Compound  Symmetry  Functional  Remark  Formation energy from the elements [eV atom⁻¹]
orthorhombic WMoGeSi3  Amm2, #38  PET-OMat-S (machine-learned potential)  -  -0.29
hexagonal ScBi2AlO6  P-6m2, #187  r2SCAN meta-GGA  -  -2.25
Ca2ZrSnO6  P4/mmm  vdW-DF-cx  doubtful: it includes the strain energy of another functional's geometry  -2.81
Fe7CoMnNi5  P4mm  PET-OMat-S (machine-learned potential)  -  -0.03
orthorhombic Sr2ScMnO5F  Pmmm, #47  DFT (PBE)  not the ground state; doubtful: it includes the strain energy of another functional's geometry  -2.80
tetragonal CaLaSn6  P4/mmm, #123  PET-OMAD-S (machine-learned potential)  -  -0.52
tetragonal YPt2Ga2  I4/mmm, #139  PET-OMat-S (machine-learned potential)  -  -0.87
trigonal Ru2RhPt  P3m1, #156  DFT (PBEsol)  -  0.03
trigonal NaAu2Ag2P4  P-3m1, #164  RPBE  doubtful: it includes the strain energy of another functional's geometry  0.05
trigonal Ta4Pb4C5Ge3  P3m1, #156  r2SCAN meta-GGA  doubtful: it includes the strain energy of another functional's geometry  0.77
rhombohedral Ru5Ir  R32, #155  DFT (PBEsol)  -  -0.04
tetragonal AgCuIn2  P4mm, #99  rev-vdW-DF2  -  0.08